Calculated properties

BaSrV<sub>2</sub>O<sub>7</sub> (C2, monoclinic) by DFT-HSE06 (remark: doubtful: it includes the strain energy of another functional's geometry) -> ΔE<sub>mix</sub> vs. C2/m Sr<sub>2</sub>V<sub>2</sub>O<sub>7</sub> and C2/m Ba<sub>2</sub>V<sub>2</sub>O<sub>7</sub> 0.445 meV/atom